{"compound": "Sc2Ti3Si4", "space_group": "Pnma", "method": "r2SCAN", "V/N [Å^3/atom]": 16.5}
{"compound": "Fe3Te3O9(TeO3)", "space_group": "P21/c", "system": "(100) facet", "method": "r2SCAN+U", "H adsorption energy at an anion site [eV]": -0.59}
{"compound": "BaCuGa3", "space_group": "Cmcm", "method": "r2SCAN+rVV10", "ΔHf [eV/atom]": -0.40}
{"compound": "Mg2Fe2Ti2VO4(PO4)5", "space_group": "P1", "method": "r2SCAN+U", "modulus of rigidity (G) [GPa]": 59, "Young modulus [GPa]": 153}
{"compound": "(0001)-oriented LaSc2Cu9 surface", "space_group": "R-3m", "method": "the study of adsorption in HSE06 (starting from r2SCAN's structures)", "ΔE_ads(COOH) at the HSE06 level [eV]": -1.67, "ΔE_ads(HCOO) at the HSE06 level [eV]": -2.64, "ΔEad(COOH) − ΔEad(HCOO) from hybrid DFT (HSE06) [eV]": 0.969}
{"compound": "Pt5Be4Cd", "space_group": "P4/mmm", "method": "r2SCAN", "magnetic moment per atom [μB/atom]": 0.00}
{"compound": "CsYHgSe3", "space_group": "Cmcm", "method": "HSE06", "computed band gap [eV]": 2.36, "expt.": "band gap 2.54 eV (orthorhombic, single crystal, (001) face, measured on (001) crystal face)"}
{"compound": "(11-20)-oriented Hf3O surface", "space_group": "R-3c", "method": "r2SCAN+rVV10", "surface energy per unit area [J m-2]": 2.36}
{"compound": "Cd8Te7Se", "space_group": "F-43m", "method": "derived from a search for surface states (r2SCAN+rVV10)", "fraction of the bulk semilocal band gap retained at the surface [%]": 100}
{"compound": "RbNd2CuS4", "space_group": "Cmcm", "method": "r2SCAN+rVV10, without spin-orbit coupling, over all directions", "me* [m0]": 0.63}
{"compound": "Ba3P6O6N8", "space_group": "P-3", "method": "HSE06", "computed band gap [eV]": 6.06}
{"compound": "(0001)-oriented CaSiH surface", "space_group": "R-3m", "method": "RPBE", "RPBE-calculated hydrogen adsorption energy ΔE_H* [eV]": 0.17}
{"compound": "siliceous ferrierite (SiO2)", "space_group": "Immm", "system": "neutral V(O), O-rich regime", "method": "r2SCAN", "energy of formation [eV]": 5.45}
{"compound": "Hf2Zr2O", "space_group": "C2/m", "method": "r2SCAN", "ΔHf [eV/atom]": -1.19}
{"compound": "rutile HfO2", "space_group": "P42/mnm", "system": "neutral Hf vacancy", "method": "r2SCAN", "change in net spin moment caused by a single vacancy [μB]": 2}
{"compound": "RhAl2", "space_group": "Fd-3m", "method": "r2SCAN", "magnetic moment per atom [μB/atom]": 0.00}
{"compound": "Sr2Ru3O8", "space_group": "C2/m", "method": "r2SCAN (on a learned potential's structures, which DFT didn't relax again where its forces were small, with any size correction from that potential's own relaxations)", "interstitial Cu migration barrier along the lowest-energy path [eV]": 0.947}
{"compound": "InBi", "space_group": "P4/nmm", "method": "r2SCAN+rVV10", "modulus of rigidity (G) [GPa]": 17, "Young modulus [GPa]": 45}
{"compound": "(22-1)-oriented HfTi3N surface", "space_group": "C2/m", "method": "r2SCAN", "surface energy per unit area [J m-2]": 2.11}
{"compound": "CaMg24Zn3Ni4O32", "space_group": "I4/mmm", "method": "r2SCAN+U", "modulus of rigidity (G) [GPa]": 120, "Young modulus [GPa]": 292}
{"compound": "(010)-oriented Sc5Si4 surface", "space_group": "Pnma", "method": "PBEsol", "WF [eV]": 4.79}
{"compound": "Ta2SiC", "space_group": "P63/mmc", "system": "dilute Ge solute", "method": "r2SCAN", "solution energy of Ge [eV]": -0.04, "enthalpy of solution of Ge at saturation [eV]": -0.04, "Ge-induced volume change per dopant atom [Å3]": 1.3}
{"compound": "Cd3BeS4", "space_group": "I-42m", "method": "HSE06", "computed band gap [eV]": 2.71}
{"compound": "ZrCoCd", "space_group": "Cmcm", "method": "r2SCAN", "magnetic moment per atom [μB/atom]": 0.00}
{"compound": "(103)-oriented ThRh2Ge2 surface", "space_group": "I4/mmm", "method": "RPBE", "RPBE-calculated oxygen adsorption energy ΔE_O* [eV]": -1.25, "RPBE-calculated nitrogen adsorption energy ΔE_N* [eV]": -0.52, "ΔE_N* − ΔE_O* (RPBE) [eV]": 0.729}
{"compound": "Pd7CdAs2", "space_group": "I4/mmm", "method": "r2SCAN", "elongation of the crystal's equilibrium form": 1, "flatness of the equilibrium crystal habit": 1.13, "Wulff area ratio A_{hkl}/A_total for the dominant form [%]": 31, "Wulff-averaged surface energy [J m-2]": 1.124, "formation energy ΔEf for a 5 nm crystallite [eV/atom]": -0.245, "Wulff shape sphericity Ψ": 0.95}
{"compound": "Tm2PbTe", "space_group": "I41/amd", "system": "neutral V(Te)", "method": "r2SCAN+rVV10", "remark": "4f moments left out", "change in net spin moment caused by a single vacancy [μB]": 0.00}
{"compound": "(010)-oriented Ag3CdIn surface", "space_group": "P21/m", "method": "RPBE", "ΔE_ads of undissociated O2 at the RPBE level [eV]": -0.34}
{"compound": "(011)-oriented Ba8Ca8Mo7SeF56 surface", "space_group": "P1", "method": "r2SCAN+U", "remark": "perhaps lowered by a distortion", "surface energy per unit area [J m-2]": 0.44}
{"compound": "(100)-oriented Ho2MgGe2 surface", "space_group": "P4/mbm", "system": "same facet, different termination", "method": "r2SCAN", "surface energy per unit area [J m-2]": 1.30}
{"compound": "orthorhombic CrB", "method": "r2SCAN", "ΔHf [eV/atom]": -0.42, "expt.": "formation enthalpy -75.4 kJ/mol (orthorhombic)"}
{"compound": "In2TeS4", "space_group": "I4/m", "method": "r2SCAN+rVV10, without spin-orbit coupling, averaged at 300 K, over all directions", "mean hole effective mass mh* [m0]": 2.40}